Compound	Symmetry	Case	Theory	Result
CoNiTe₄	P-3m1, #164	(10-10) face, 6.6 Å thin film	PBE	work function φ 4.94 eV
ZrTiO₄	I4₁/a, #88	-	SevenNet-0 (machine-learned potential)	cell volume per atom 11.0 A^3/atom
SnGeO4	Cmmm	(010) surface, 13.1 Å film	r2SCAN	electron affinity 6.37 eV
BaSn₅	-	(11-20)-oriented slab, ~8 Å thick	r2SCAN	calculated band gap 0.00 eV
TiSe₂O₆	P2₁/c, #14	-	PBE0	calculated largest spacing between adjacent energy levels near the Fermi level 4.698 eV; calculated HOMO-LUMO gap 4.698 eV
Cu	Fm-3m	neutral O interstitial, 27-atom cell	PBEsol	displacement d_max of the most displaced host atom 0.159 angstrom
TaNb₂N₃	Cm, #8	W_Ta defect (site 1 of 2), 25% W doping	LDA	calculated largest spacing between adjacent energy levels near the Fermi level 0.381 eV; calculated HOMO-LUMO gap 0.000 eV
TaW₂	-	(001)-oriented slab, thickness ≈ 14 Å, indexed as {110} in the underlying cubic cell, Re substituted for the outermost W	AM05	work function φ 4.27 eV